According to linear response in r2SCAN, tetragonal Sr4Ra (I4/m) has an electron-phonon coupling λ in r2SCAN of 0.20. According to DFT (r2SCAN), orthorhombic AlGaCa (Pnma) has a magnetic moment of 0.00 μB per atom. According to DFT (r2SCAN), trigonal MgSr6H12Br2 (P-3) has a density of 3.64 g/cm³, an energy above competing phases of 7 meV/atom and a cohesive energy of 2.93 eV/atom. According to DFT (r2SCAN), Ruddlesden-Popper MoSr2O4 has a formation energy of -2.75 eV per atom. According to r2SCAN+rVV10, from the Fermi surface, monoclinic ReSc2C2 (C2/m) has a mean plasma frequency of 2.47 eV. According to hybrid DFT (HSE06), Li4Cd3ZnP4 (I-42m) has a calculated least direct gap of 1.63 eV. At the DFT (r2SCAN) level, tetragonal PdTcSc2 (P4/mmm) shows a volume of 17.3 Å³ per atom. According to r2SCAN+rVV10, trigonal Pb2Al6Mg3C5 (P-3m1) has a spin polarisation of the current, negative for the minority spin of 0.0 %, a root-mean-square Fermi velocity of 13.05 10⁵ m/s, a lowest plasma frequency of any direction of 0.55 eV, a resistivity times mean free path of 26.9 10⁻¹⁶ Ω m², a resistivity times mean free path, along the best axis of 18.1 10⁻¹⁶ Ω m² and a highest plasma frequency of any direction of 6.20 eV.